α-cristobalite SiO2(101) with 4.9 single silanols per nm², reaction O-AlMeCl* + O3 → O-AlCl(OOOMe)* (oxidant's insertion; following O-H* + AlMe2Cl → O-AlMeCl* + CH4; the grafted Al is bonded to one O and one OH of the surface), 1.63 nm² cell by ωB97M-V//r²SCAN+rVV10 (remark: not checked against measurements) => reaction energy (from the separated reactants to the product) -3.70 eV
glassy InGaZnO4, reaction In-O + NH3 → In-NH2 + H-O of one molecule with one In-O bond, mean from a sample of 3 typical bonds by PBE0-D3(BJ) on r²SCAN+rVV10 geometries (remark: the same calculation in r2SCAN+rVV10 missed its lab check on reaction energies; a learned potential made the glass; the search is unsure in glasses with a metal; at some sites the attacked bond doesn't fully break) => reaction energy (from the free gas and the empty glass, negative if favourable) 1.48 eV
bare Si0.5Ge0.5(100), with buckled dimers (p(2×2)), etch step (*Ge)2(*SiF)GeF → (*Ge)2GeF2 + *Si (F moving from its neighbour; once the site has reacted with 1 F2), 1.22 nm² cell by rev-vdW-DF2//r²SCAN+rVV10 (remark: not checked against measurements; one random arrangement of the alloy) => reaction energy 2.13 eV, reaction energy (to the product, at the best site found) 2.11 eV
the reaction SiFN(CH3)2* → N(CH3)2* + SiF* on Si/Ti-terminated Ti5Si3(0001) by RPBE//rev-vdW-DF2 (remark: not checked against measurements; the program warned about an electronic state) => reaction energy (each species adsorbed separately) 0.38 eV
conversion of adsorbed MoO2Cl2 and adsorbed SiCl3 into adsorbed MoO2Cl and adsorbed SiCl4 on Si-terminated Mo5Si3(110) by optB88-vdW//rev-vdW-DF2 (remark: this method puts whole depositions too far uphill) => reaction energy (each species adsorbed separately) 0.73 eV
reaction SiH3Cl* → SiH2Cl* + H* on Si-terminated MnP-type RhSi(011) (axes b < a < c) precovered with 12.6 Si per nm², 1.58 nm² surface supercell by RPBE//rev-vdW-DF2 (remark: not checked against measurements; the search may have missed a lower arrangement of the layer) => reaction energy (each species adsorbed separately) -0.74 eV
otherwise H-covered 4H-SiC(11-20), reaction SiH2Cl* + H* → SiH2* + HCl(g) (elimination from an adsorbed fragment; the group's Cl leaves with the other site's H) at two bonded surface atoms (Si-SiH2Cl and C-H), 1.07 nm² cell by HSE06-D3(BJ)//r²SCAN+rVV10 (remark: not checked against measurements; the reference surface relaxed to a lower form) => reaction energy (to the separated products) 3.09 eV, reaction energy (to the adsorbed products, before desorption) 2.85 eV, desorption energy of the gaseous product 0.24 eV
AlH(CH3)2* ⟶ AlH(CH3)* + CH3* on Al/Co-terminated CoAl(110) with a prior CH3 areal density of 6.6 per nm², 0.91 nm² surface supercell by RPBE//rev-vdW-DF2 (remark: this method puts whole depositions too far uphill; the layer rearranges into a higher form than its reference, and a lower one may exist) => reaction energy (each species adsorbed separately) 0.21 eV